First-principles data

K2BaPb4 (C2/c) / r2SCAN meta-GGA / Ba quadrupolar coupling magnitude 16.6 MHz / highest nuclear quadrupole resonance frequency of barium 8.31 MHz